Calculated properties

| Crystal | Symmetry | Method | Theoretical electronic band gap [eV] |
|---|---|---|---|
| AuRhS2 | R-3m | HSE06 | 1.61 |
| Be₂CON₂ | P6₃cm | r²SCAN+rVV10 | 1.66 |
| Mn(O2)(OH)2·4H2O | C2/c | r²SCAN+U+rVV10 | 1.74 |
| Mg₂Al₂C₂S | R3̄m | HSE06 | 2.50 |
| Sr₂MoO₅ | P2₁/c | r2SCAN | 3.14 |
| W₃Se₂S₁₂ | P1 | r²SCAN+D4 | 1.19 |
| ScIn₃O₃ | P31m | r2SCAN | 0.00 |
| germanium diphosphide | Pbam | evGW0 | 2.15 |
| Bi₂MnO₆ | P312 | HSE06 | 1.91 |
| alpha-copper pyroarsenate | - | r²SCAN+U | 2.52 |
| NaSrCd₂GeBi | P3m1 | r²SCAN+rVV10 | 0.00 |
| V₂Cr₄Ga₃N₃ | I4mm | r2SCAN | 0.00 |